When ZrTa₂N₃ [P6̄2m] is calculated with PBE, the formation energy is -1.24 eV/atom.
We ran r²SCAN on Pb₃Sn₂Ge₅ [R3m] and found that its density of states within about 0.4 eV of the Fermi level is 0.105 states/eV per atom.
When a (112̄0)-oriented surface of ZnPbS₂ [R3m] (5.8 Å slab) is calculated with HSE06@PBE, the ionization energy is 5.91 eV.
We ran PBEsol on the (100) surface of SrCaH4 [Pmn21] (9.3 Å film) and found that its calculated band gap is 3.05 eV.
We ran LDA on ordered Hf₀.₅Ti₀.₅N [P3̄m1] and found that its density of states within about 0.2 eV of the Fermi level is 0.416 states/eV per atom and its mean Fermi velocity is 4.249 10⁵ m/s.
We ran LDA on a substitutional silicon impurity at the gallium site in CuPt-ordered Ga₀.₅Al₀.₅As (site fraction 1/7) (remark: doubtful: it includes the strain energy of another functional's geometry) and found that its substitution energy is 1.45 eV.
When a freestanding sheet of BiSbSe₂Te [R3m] (thickness of 2 layers) is calculated with HSE06@PBE, the calculated band gap is 0.94 eV. When bulk BiSbSe2Te (phase not stated) is measured, the band gap is 0.3 eV (single crystal, approximate, bulk gap of topological insulator).
When bismuth disulfide [C2/m] is calculated with PBEsol, the shortest distance between two atoms is 2.058 Å.